First-principles data

Q: What does r²SCAN give for HfNb2MoO6 (R3, No. 146) (remark: doubtful)?
A: The energy of formation is -2.44 eV/atom.

Task: estimate the HSE result for Mo4As5P (Cm, No. 8) (remark: doubtful: it includes the strain energy of another functional's geometry).
Answer: energy of formation -0.30 eV/atom